DFT results

LAK on r²SCAN geometries predicts that an O atom (bonded to 1 In and 3 Zn; 3.25 Å from the defect) at an O vacancy holding one H (charge +1; as H on metal; the missing O was bonded to 4 Zn; nearest metals Zn at 1.9 Å, Zn at 2.0 Å, Zn at 2.0 Å, Zn at 3.0 Å and Zn at 3.5 Å) in non-crystalline In-Zn oxide of metal composition In:Zn = 1:3 (remark: such values missed their lab check; a learned potential made the glass; the sign means little, as η is near 1) has a quadrupole coupling C_Q of ¹⁷O of -1.44 MHz.
PBEsol on rescaled r²SCAN geometries (VASP) predicts that Sc substituting for B at the (111) coherent twin boundary in BP (space group #216) (rotational twin, q = 0, referenced to the corresponding bulk site) (remark: not checked against measurements; a lower structure may be missing) has a site energy (1.0 Å from the fault's middle towards the anion face, in hexagonal stacking) of 0.108 eV and a site energy (1.6 Å from the fault's middle towards the cation face, in cubic stacking) of -0.109 eV.
PBE0-D3(BJ)//ωB97X-D3(BJ) predicts that the gas-phase reaction CoCp(CO)2 + Si(OH)(OSiH3)3 → Co(OH)(CO)2 + Si(OSiH3)3(cyclo[CHCHCHCHCH]) (second reactant: a molecular model of a lone silanol; surface modeled: silica) (remark: not checked against measurements; another of the model's groups binds in the highest saddle, which may lie too low) has an activation enthalpy at 298 K (from separated reactants, singlet path) of 250.3 kJ/mol.
r2SCAN meta-GGA gives Sb on C's site in TaC (space group Fm-3m) (rich limits set by the pure elements or spontaneous vacancies, ignoring other compounds) (remark: not checked against measurements; may not be converged with the cell's size) a solution energy (Ta-rich, Sb from bulk Sb) of 7.93 eV and a solution energy (C-rich, Sb from bulk Sb) of 8.56 eV.
RPBE//rev-vdW-DF2 predicts that the reaction IrCp(CO)2* → Ir(CO)2* + (Cp)* on Ir(111) precovered with 5.0 O per nm² (surface cell area 1.61 nm²) (remark: DFT didn't follow the whole path) has an energy of the transition state relative to the gas-phase reactant of 0.01 eV and an energy of the transition state less that on the clean surface, both relative to the gas of 0.94 eV.
DD-PBE0 on HSE06 geometries predicts that Mg on Al's site next to Zr on Al's site in wurtzite AlN (space group P63mc) (charge -1, spin 1/2, about Cs symmetry, nucleus: Mg with 4 N at 2.00 to 2.07 Å, part of the defect, 2.94 Å from the atom with the most spin) (remark: the isotropic part lacks core polarization) has an isotropic ²⁵Mg hyperfine coupling a of 0.09 MHz and an axial ²⁵Mg hyperfine coupling b (A∥ = a + 2b) of 0.18 MHz.
PBEsol (partly with r²SCAN force constants) + T-matrix and Boltzmann transport predicts that Pd on Ga's site in wurtzite GaN (space group P63mc) (neutral, 3 unpaired electrons, averaged over directions) (remark: the same calculation in r2SCAN missed its lab check; leaves out scattering by the defect's spin or reorientation) has a threshold defect concentration (lowering the lattice thermal conductivity at 300 K by 10%) of 6.2e+18 cm⁻³ and a threshold defect concentration (lowering the lattice thermal conductivity at 300 K by 50%) of 1.1e+20 cm⁻³.
LDA on PBEsol geometries predicts that randomly distributed substitutional Ni on Cu sites in Cu (space group #225) (N_defects/N_sites = 5.8/100) has a density of states at the Fermi level of 0.32 states/(eV atom).
HSE06 hybrid DFT predicts that an Al vacancy in the interfacial region of pseudomorphic Al0.25Ga0.75N on GaN(0001) (4.2 Å deep on the Al0.25Ga0.75N side of interface 1 with Ga-polar (0001) GaN, 4 N neighbours) (remark: one site in one model) has a net spin moment (charge state 0) of 3 μB, a shortest distance across the vacancy, N-N (charge state 0) of 3.44 Å and a largest Hirshfeld spin of one atom, on N (charge state 0) of 0.62 μB.
r²SCAN+rVV10 gives the band of the O-H stretch of hydrogen-bonded OH bonded to Si (the 2nd highest in wavenumber of 3 such; one mode per cell) at the reacting site after the step O-H* + Hf(NMe2)4 → O-Hf(NMe2)3* + HNMe2 on OH-functionalized 4H-SiC(0001) with one group per top-layer Si atom (cell area 1.0 nm²) (remark: an idealized termination; the product may have lower forms) a mean length of the stretching bonds of 0.977 Å, a Cartesian force constant between the bond's two atoms (along the bond) of 41.7 eV/Å² and a hydrogen-bond length from H to N of 2.15 Å.
HSE06 on r²SCAN geometries gives an In atom (bonded to 6 O; to 7 O without the defect; 2.38 Å from the defect) at an O vacancy (charge +2; the missing O was bonded to 2 In and 1 Ga; nearest metals Ga at 1.3 Å, In at 2.4 Å, In at 2.5 Å, Zn at 2.9 Å and In at 3.3 Å) in amorphous mixed oxide of indium, gallium and zinc in the atomic proportions 10:1:1 (remark: such values missed their lab check, which had only other elements; a learned potential made the glass; includes a lasting rearrangement of the glass) a quadrupole coupling C_Q of ¹¹⁵In of 182 MHz.
ωB97M-V/C-PCM//B3LYP-D4 gives aqueous-phase scission of the silicon–germanium bond in Si(GeH3)(SiH3)(OH)-GeH3 (a molecular model for SiGe) by the OH⁻ ion (extra explicit waters: 3, etchant: 1 M, mechanism: direct (no adduct), path: alternative to the lowest found) (remark: this method missed its lab check; ωB97M-V's barriers for Ge and SiGe are far above those from measured etch rates) a Gibbs energy barrier at 25 °C (largest rise from the reactants or any minimum reached first) of 53.3 kJ/mol.
harmonic transition-state theory on RPBE//rev-vdW-DF2 gives the reaction Rh(C2H4)2(acac)* → Rh(C2H4)2* + acac* on Rh(111) precovered with 7.6 CO per nm² (1.57 nm² cell, acac: acetylacetonate) (remark: the barrier may be far too high, as the path may not begin at the reactant's lowest pose; DFT didn't follow the whole path; may be too fast, as any rise to the separated fragments isn't counted) a log10 of the reaction probability per collision from the gas (300 °C, if the layer doesn't block it) of -38.3.
PBEsol on HSE06 geometries gives Al on Sn's site next to N on O's site in rutile SnO2 (space group P42/mnm) (charge -1, spin 1/2, about C2v symmetry, nucleus: Al with 5 O at 1.92 to 1.97 Å and 1 N at 2.03 Å, part of the defect, 2.03 Å from the atom with the most spin) a quadrupole coupling eQVzz/h of ²⁷Al of 3.99 MHz and a net spin on the atom (in its Voronoi cell) of -0.005 electrons.
rev-vdW-DF2 gives CdI2-type bilayer PbBr2, parallel layers, stacking AbC BcA (atomic planes listed from the bottom, A/B/C for anions and a/b/c for cations) (remark: not checked against measurements; sensitive to the choice of valence shells) an energy relative to AbC AbC stacking of 1.87 meV per unit cell and an interlayer spacing between the facing atomic planes of 2.984 Å.
HSE06 on r²SCAN geometries gives a Zn atom (bonded to 4 O; 3.98 Å from the defect) at an O vacancy holding one H (charge +1; as H on metal; the missing O was bonded to 1 In and 3 Zn; nearest metals Zn at 1.9 Å, Zn at 1.9 Å, In at 2.4 Å, Zn at 2.8 Å and In at 3.0 Å) in amorphous In-Zn oxide (In:Zn = 1:2) (remark: such values missed their lab check; a learned potential made the glass; includes a lasting rearrangement of the glass) a quadrupole coupling C_Q of ⁶⁷Zn of 38.1 MHz.